{"compound": "monoclinic hafnia", "space_group": "P2_1/c", "system": "N–N defect pair (N_O–N_O), at O sites with 3 Hf neighbors (average 2.08 Å) and 3 Hf neighbors (average 2.08 Å), spin moment 0 μB in the 0 charge state and 1 μB in the -1 charge state, with the -1 charge state in a metastable structure", "method": "HISS", "remark": "it has rearranged away from the named sites; one charge is never the lowest (negative U); such values missed their lab check", "vertical photoionization energy (electron release from charge -1) [eV]": 2.32}
{"compound": "Si(100)-(2×1) with the dangling bond of every dimer atom saturated by one Cl", "system": "C atom (in C13H17HfO; bonded to 3 H and O) of reacted Hf(MeCp)2Me(OMe) (split into C13H17ClHfO (with Cl from the slab, with no bond to the surface) and CH3 (on Si)), coverage = 0.42/nm2", "method": "r²SCAN ΔSCF on r²SCAN+rVV10 geometries", "remark": "its lab check passed, but had no case like this; other products may be lower", "core-level C 1s binding energy (from the vacuum level of the adsorbate-free surface, calibrated to one measured line) [eV]": 291.25}
{"compound": "a free-standing (100) film of 6 cation layers cut from antipolar orthorhombic (Pbca) Hf0.5Zr0.5O2", "system": "indexed on a 10.0 × 5.2 × 5.1 Å cell, Hf and Zr in alternate planes, at +3% biaxial strain, bare", "method": "PBEsol on r²SCAN+rVV10 geometries", "remark": "not checked against measurements; it may have no barrier to the lower form; only metastable", "surface energy (mean of both faces, relative to the equally strained crystal) [J/m2]": 1.6, "energy relative to the bulk monoclinic (P21/c) phase without strain [meV per cation]": 598.2, "magnitude of the difference between its faces' vacuum levels [eV]": 0.00}
{"compound": "non-crystalline Ga-Zn oxide of metal composition Ga:Zn = 1:2", "system": "H on metal at interstitial H (charge -1)", "method": "LAK on r²SCAN geometries", "remark": "such values missed their lab check, which had only other elements; a learned potential made the glass; some sites include a lasting rearrangement of the glass; most sites probably have a lower form", "size of the quadrupole coupling C_Q of ²H (mean over 29 sites) [MHz]": 0.066, "size of the quadrupole coupling C_Q of ²H (lowest of 29 sites) [MHz]": 0.039, "size of the quadrupole coupling C_Q of ²H (highest of 29 sites) [MHz]": 0.085, "scatter (1σ) of the size of the quadrupole coupling C_Q of ²H (over 29 sites) [MHz]": 0.013, "size of the quadrupole coupling C_Q of ²H (mean over the 3 sites where it's bonded to 1 Ga) [MHz]": 0.081, "size of the quadrupole coupling C_Q of ²H (mean over the 7 sites where it's bonded to 1 Ga and 1 Zn) [MHz]": 0.072}